Simulation summary

1. LuAlH$_{5}$F in I4mm, #107: WC (remark: doubtful: it includes the strain energy of another functional's geometry) energy of mixing from LuAlF6 and LuAlH6 in the Fm-3m structure 2.145 meV/atom
2. CaHgO$_{2}$(11$\bar{2}$0) surface in R$\bar{3}$m, #166, t$_{film}$ = 3.6 Å: HSE06 surface energy 0.43 J/m²
3. RuPd5GeSi2 in Amm2, (110) surface, 6.9 Å film: HSE06 work function 4.59 eV
4. Ru4Ir5Co3 in P3m1: SevenNet-l3i5 (machine-learned potential) shear modulus (Hill average) 99.92 GPa, Young's modulus (Hill average) 269.4 GPa, elastic constant C11 444.1 GPa, elastic constant C12 247.7 GPa, elastic constant C13 200.2 GPa, elastic constant C33 474.0 GPa
5. AgAu3In8 in P422: r2SCAN formation energy -0.16 eV per atom
6. Co2PdSi2 in P4/mbm: PET-OMat-S (machine-learned potential) formation energy -0.53 eV per atom
7. La2CoNiO6 in R-3, (11-20) surface, 8.1 Å film: PBEsol density of states within about 0.2 eV of the Fermi level 0.570 states/eV per atom, largest spin moment on one atom 1.804 μB
8. ScTe in P63/mmc, (11-20) surface, 6.1 Å film: HISS density of states within about 0.4 eV of the Fermi level 0.475 states/eV per atom
9. IrInO$_{4}$ in P2$_{1}$/c, #14, Cl dopant on an O site (Cl$_\text{O}$) (next to 2 In and 1 Ir), sublattice concentration 1/16: HSE06 substitution energy 1.83 eV
10. CaPd$_{3}$Si$_{2}$ in Imm2, #44, Hf dopant on a Ca site (Hf$_\text{Ca}$) (site 2 of 2), sublattice concentration 1/6: TM density of states within about 0.4 eV of the Fermi level 0.426 states/eV per atom
11. K$_{5}$H$_{4}$F(100) surface in Immm, #71, t$_{film}$ = 5.9 Å: r2SCAN+rVV10 ionization potential 3.64 eV
12. La$_{2}$AgCu$_{3}$As$_{4}$ in P$\bar{4}$m2, #115, neutral vacancy on the Cu sublattice (V$_\text{Cu}$) (4-fold site), supercell of 30 atoms: r2SCAN mean outward shift of the defect site's first shell of neighbours 0.090 Å, largest shift of a host atom 0.100 Å
13. alpha-PbO2-type tin dioxide, Au dopant on a Sn site (Au$_\text{Sn}$), 12.5% Au substitution: r2SCAN net spin moment of the cell 1 μB, largest spin moment on one atom 0.400 μB
14. Cd$_{4}$FeOSe$_{4}$(100) surface in I$\bar{4}$, #82, t$_{film}$ = 13.6 Å: r2SCAN mean distance to the nearest neighbour 2.322 Å, distance between the film's outermost nuclei 13.31 Å, shortest distance between two atoms 2.059 Å
15. FeNi$_{7}$ in P4/mmm, #123: r2SCAN density of states within about 0.4 eV of the Fermi level 0.943 states/eV per atom, spin polarisation near the Fermi level -69.91 %, largest spin moment on one atom 3.157 μB
16. Ti$_{3}$AlC in Cmcm, #63, N dopant on a C site (N$_\text{C}$), sublattice concentration 1/6: optPBE-vdW density of states within about 0.4 eV of the Fermi level 0.713 states/eV per atom